Calculated properties

Ti2In2N [P6_3/mmc, #194] / r2SCAN / magnetic moment: 0.00 μB per atom
CaPbAl4O8 [Imm2] / r2SCAN / magnetic moment: 0.00 μB per atom